harmonic transition-state theory on optB88-vdW//rev-vdW-DF2 predicts that cleavage of CH₂C(C)CH₂* into CH₂CCH₂* and adsorbed carbon on θ-CuAl₂(001) terminated by Al (remark: the same calculation in rev-vdW-DF2 missed its lab check on barriers; the saddle has no imaginary mode on a rigid slab; a much lower path may exist) has a log10 of the backward rate constant in s⁻¹ (300 °C, per site at unit coverages) of 1.4.